DFT results

Crystal & Case & Method & Remark & Huang Rhys factor (charge 0, from the geometry of charge -1) & Effective phonon energy (charge 0, along the 0/-1 configuration coordinate) [meV] & Effective phonon energy (charge -1, along the 0/-1 configuration coordinate) [meV] & Emission width at 0 K (hole capture at charge -1) [eV] \\
\hline
w-aluminum nitride & oxygen interstitial defect, overall spin moment 0 μB when the defect charge is 0, 1 μB when it is -1 & HISS & one charge is never the lowest (negative U); one vibration describes it poorly; such values missed their lab check & 73 & 42 & 55 & 0.60 \\